According to HSE06-D3(BJ) on r²SCAN+rVV10 geometries, isolated CO2 molecule on an unsupported h-BN monolayer containing a 13-atom pore (three rings around one B) with one H on each of the 9 rim atoms (remark: r2SCAN+rVV10 missed its lab check on the few such cases measured; partly strain, at r2SCAN+rVV10's lattice constant; only a gas that has settled in a well meets a barrier) has a permeation TS energy (gas-phase reference) of -0.104 eV. At the HSE06-D3(BJ) on r²SCAN+rVV10 geometries level, one H2 molecule on free-standing graphene with a 16-atom hole (four rings, fused as in pyrene) whose 10 rim atoms are replaced by O (remark: r2SCAN+rVV10 missed its lab check on the few such cases measured; partly strain, at r2SCAN+rVV10's lattice constant; only a gas that has settled in a well meets a barrier) shows a permeation TS energy (gas-phase reference) of -0.037 eV.